DFT results

According to DFT (PBEsol), ScNi4Cu in F-43m (at 6 GPa) (remark: without LO-TO splitting) has a highest phonon wavenumber at q = 0 (without LO–TO splitting) of 431 cm^-1.